First-principles data

When the protolytic elimination of CH4 from InH(CH3)2 + H2 to form InH2(CH3) in the gas phase is calculated with transition-state theory with Eckart tunneling on ωB97M-V//ωB97X-D3(BJ) (remark: this method missed its lab check on rates), the log10(k∞/cm³ molecule⁻¹ s⁻¹) at 100 °C is -31.5, the log10(k∞/cm³ molecule⁻¹ s⁻¹) at 200 °C is -27.5, the log10(k∞/cm³ molecule⁻¹ s⁻¹) at 300 °C is -24.9 and the log10(k∞/cm³ molecule⁻¹ s⁻¹) at 400 °C is -22.9.

When TaCl5 + GeH3 → TaCl4 + GeH3Cl (abstraction, gas phase) is calculated with transition-state theory with Eckart tunneling on PBE0-D3(BJ)//ωB97X-D3(BJ) (remark: not checked against measurements; overstated, as the saddle lies below the reactants; strong spin-orbit coupling is left out), the log10(k∞/cm³ molecule⁻¹ s⁻¹) at 100 °C is -10.0, the log10(k∞/cm³ molecule⁻¹ s⁻¹) at 200 °C is -10.7, the log10(k∞/cm³ molecule⁻¹ s⁻¹) at 300 °C is -11.1 and the log10(k∞/cm³ molecule⁻¹ s⁻¹) at 400 °C is -11.5.

We ran transition-state theory with Eckart tunneling on CCSD(T)//ωB97X-D3(BJ) on the protolytic elimination of CH4 from SiH(CH3)2(NH2) + NH3 to form SiH(CH3)(NH2)2 in the gas phase (remark: the same calculation in ωB97M-V missed its lab check on rates) and found that its log10(k∞/cm³ molecule⁻¹ s⁻¹) at 100 °C is -40.3, its log10(k∞/cm³ molecule⁻¹ s⁻¹) at 200 °C is -34.8, its log10(k∞/cm³ molecule⁻¹ s⁻¹) at 300 °C is -31.1 and its log10(k∞/cm³ molecule⁻¹ s⁻¹) at 400 °C is -28.5.

When the gas-phase insertion SiH(CH3)3 + GeH2 → CH3GeH2SiH(CH3)CH3 is calculated with transition-state theory with Eckart tunneling on PW6B95-D3(BJ)//ωB97X-D3(BJ) (remark: the same calculation in ωB97M-V missed its lab check on rates; may be far slower at low pressure), the log10(k∞/cm³ molecule⁻¹ s⁻¹) at 100 °C is -23.1, the log10(k∞/cm³ molecule⁻¹ s⁻¹) at 200 °C is -21.2, the log10(k∞/cm³ molecule⁻¹ s⁻¹) at 300 °C is -19.9 and the log10(k∞/cm³ molecule⁻¹ s⁻¹) at 400 °C is -19.0.

We ran transition-state theory with Eckart tunneling on CCSD(T)//ωB97X-D3(BJ) on the protolytic elimination of CH4 from Si(CH3)3(OCH3) + CH3OH to form Si(CH3)2(OCH3)2 in the gas phase (remark: the same calculation in ωB97M-V missed its lab check on rates) and found that its log10(k∞/cm³ molecule⁻¹ s⁻¹) at 100 °C is -38.5, its log10(k∞/cm³ molecule⁻¹ s⁻¹) at 200 °C is -33.6, its log10(k∞/cm³ molecule⁻¹ s⁻¹) at 300 °C is -30.3 and its log10(k∞/cm³ molecule⁻¹ s⁻¹) at 400 °C is -28.0.

When the protolytic elimination of HCl from NbH2Cl3 + H2 to form NbH3Cl2 in the gas phase is calculated with transition-state theory with Eckart tunneling on PBE0-D3(BJ)//ωB97X-D3(BJ) (remark: the same calculation in ωB97M-V missed its lab check on rates), the log10(k∞/cm³ molecule⁻¹ s⁻¹) at 100 °C is -28.3, the log10(k∞/cm³ molecule⁻¹ s⁻¹) at 200 °C is -24.9, the log10(k∞/cm³ molecule⁻¹ s⁻¹) at 300 °C is -22.6 and the log10(k∞/cm³ molecule⁻¹ s⁻¹) at 400 °C is -21.1.

When the gas-phase reaction Hf(CH3O)(MeCp)2(CH3) + B(OH)(OSiH3)2 → Hf(OB(OSiH3)2)(CH3O)(MeCp)2 + CH4 (second reactant: a molecular model of boron's hydroxyl; surface modeled: silica) is calculated with transition-state theory with Eckart tunneling on PBE0-D3(BJ)//ωB97X-D3(BJ) (remark: not checked against measurements; another of the model's groups binds in the highest saddle, which may lie too low), the log10(k∞/cm³ molecule⁻¹ s⁻¹) at 100 °C is -20.3, the log10(k∞/cm³ molecule⁻¹ s⁻¹) at 200 °C is -19.9, the log10(k∞/cm³ molecule⁻¹ s⁻¹) at 300 °C is -19.6 and the log10(k∞/cm³ molecule⁻¹ s⁻¹) at 400 °C is -19.4.

We ran transition-state theory with Eckart tunneling on PW6B95-D3(BJ)//ωB97X-D3(BJ) on the gas-phase protolysis Zr(OH)2Cl2 + H2O → Zr(OH)3Cl + HCl (remark: the same calculation in ωB97M-V missed its lab check on rates) and found that its log10(k∞/cm³ molecule⁻¹ s⁻¹) at 100 °C is -17.1, its log10(k∞/cm³ molecule⁻¹ s⁻¹) at 200 °C is -16.2, its log10(k∞/cm³ molecule⁻¹ s⁻¹) at 300 °C is -15.7 and its log10(k∞/cm³ molecule⁻¹ s⁻¹) at 400 °C is -15.2.

When the ligand redistribution Nb(CH3)3F2(g) + Al(CH3)3(g) → Nb(CH3)4F(g) + Al(CH3)2F(g) is calculated with transition-state theory with Eckart tunneling on PW6B95-D3(BJ)//ωB97X-D3(BJ) (remark: not checked against measurements), the log10(k∞/cm³ molecule⁻¹ s⁻¹) at 100 °C is -17.6, the log10(k∞/cm³ molecule⁻¹ s⁻¹) at 200 °C is -17.0, the log10(k∞/cm³ molecule⁻¹ s⁻¹) at 300 °C is -16.6 and the log10(k∞/cm³ molecule⁻¹ s⁻¹) at 400 °C is -16.3.